EV93 run on MoIr3 in P63/mmc, -1.5% biaxial strain in the (0001) plane, other dimensions held (remark: doubtful: the average over energy may be far from the value at the Fermi level itself, and can even change the other way) finished: density of electronic states g(E) within roughly 0.2 eV on either side of the Fermi level = 0.578 states/eV per atom
SOGGA run on Cs2CrClBr5 in I4mm, +2.4% biaxial strain in the (001) plane finished: density of electronic states g(E) within roughly 0.2 eV on either side of the Fermi level = 1.108 states/eV per atom, spin polarisation of the electronic states near the Fermi level = 72.03 %, largest single-site spin moment (m_max) = 2.230 μB, strain energy Es = 1.279 meV per atom, avg. in-plane stress (+ = tension) = 0.221 GPa
rev-vdW-DF2 run on NbFe2Ni5 in I4/mmm, on the lattice of CrFe2Ni5 finished: density of electronic states g(E) within roughly 0.2 eV on either side of the Fermi level = 0.925 states/eV per atom, spin polarisation of the electronic states near the Fermi level = -58.81 %, largest single-site spin moment (m_max) = 2.101 μB
PBEsol+SOC run on Cr2SbTe6 in P-31m finished: density of electronic states g(E) within roughly 0.2 eV on either side of the Fermi level = 0.451 states/eV per atom, largest single-site spin moment (m_max) = 2.641 μB, highest atom-resolved orbital moment mL in absolute value = 0.018 μB
WC run on Sr2CuPd3P4 in P-4m2, on the lattice of Sr2CuNi3P4 finished: density of electronic states g(E) within roughly 0.2 eV on either side of the Fermi level = 0.320 states/eV per atom
LDA run on ScPt6Ag in P4/mmm, -0.8% biaxial strain in the (001) plane finished: density of electronic states g(E) within roughly 0.2 eV on either side of the Fermi level = 0.936 states/eV per atom, strain energy Es = 1.843 meV per atom, avg. in-plane stress (+ = tension) = -2.486 GPa
r2SCAN run on V3Co2Pt in P4/mmm finished: density of electronic states g(E) within roughly 0.2 eV on either side of the Fermi level = 1.047 states/eV per atom, elastic stiffness constant C11 = 442.7 GPa, elastic stiffness constant C12 = 137.8 GPa, elastic stiffness constant C13 = 179.4 GPa, elastic stiffness constant C44 = 124.9 GPa
r2SCAN run on Mn3Ga5 in Pmmm finished: density of electronic states g(E) within roughly 0.2 eV on either side of the Fermi level = 0.469 states/eV per atom, spin polarisation of the electronic states near the Fermi level = -11.60 %, largest single-site spin moment (m_max) = 3.513 μB
LAK run on Co4PtAl5 in P4/mmm finished: density of electronic states g(E) within roughly 0.2 eV on either side of the Fermi level = 0.261 states/eV per atom
HSE12s run on ZrTi2MoZn2 in Cmmm finished: density of electronic states g(E) within roughly 0.2 eV on either side of the Fermi level = 0.720 states/eV per atom
LDA run on L12 Cu3Ag finished: density of electronic states g(E) within roughly 0.2 eV on either side of the Fermi level = 0.291 states/eV per atom, G_VRH = 52.56 GPa, Young's modulus (Voigt–Reuss–Hill average) = 143.1 GPa, elastic stiffness constant C11 = 201.1 GPa, elastic stiffness constant C12 = 157.5 GPa, elastic stiffness constant C44 = 93.39 GPa
r2SCAN run on La4Rh2Cu3Au in Cm finished: density of electronic states g(E) within roughly 0.2 eV on either side of the Fermi level = 0.579 states/eV per atom
PBEsol run on MnB4 in Immm finished: density of electronic states g(E) within roughly 0.2 eV on either side of the Fermi level = 0.161 states/eV per atom, spin polarisation of the electronic states near the Fermi level = -12.86 %, largest single-site spin moment (m_max) = 0.516 μB
r2SCAN run on Lu4CSe3 in Cmmm finished: density of electronic states g(E) within roughly 0.2 eV on either side of the Fermi level = 0.269 states/eV per atom
HISS run on CaFeCoC2 in I-4m2 finished: density of electronic states g(E) within roughly 0.2 eV on either side of the Fermi level = 0.174 states/eV per atom, G_VRH = 89.88 GPa, Young's modulus (Voigt–Reuss–Hill average) = 224.9 GPa, elastic stiffness constant C11 = 450.1 GPa, elastic stiffness constant C12 = 79.75 GPa, elastic stiffness constant C13 = 46.98 GPa
r2SCAN run on Zr8OsRu in P-1, +1.6% uniaxial strain along [001] finished: density of electronic states g(E) within roughly 0.2 eV on either side of the Fermi level = 1.080 states/eV per atom, strain energy Es = 2.888 meV per atom, applied uniaxial stress (σ > 0 for tension) = 2.482 GPa